We ran r2SCAN on HSE06 geometries on Ti on Al's site next to interstitial H in wurtzite AlN (P63mc) (charge -1, spin 1/2, about Cs symmetry, nucleus: Al with 4 N at 1.86 to 1.90 Å, 3.13 Å from the atom with the most spin) (remark: the isotropic part lacks core polarization) and found that its isotropic ²⁷Al hyperfine coupling a is 20.3 MHz and its axial ²⁷Al hyperfine coupling b (A∥ = a + 2b) is 0.67 MHz.
When a vacancy of O next to a vacancy of O in θ-Al2O3 (C2/m) (charge -1, spin 1/2, on the O site with 3 Al at a mean 1.83 Å and the O site with 3 Al at a mean 1.79 Å, about C1 symmetry, nucleus: Al with 6 O at 1.84 to 2.04 Å, 5.28 Å from the atom with the most spin) is calculated with r2SCAN on HSE06 geometries (remark: the isotropic part lacks core polarization), the isotropic ²⁷Al hyperfine coupling a is 45.5 MHz and the axial ²⁷Al hyperfine coupling b (A∥ = a + 2b) is 0.53 MHz.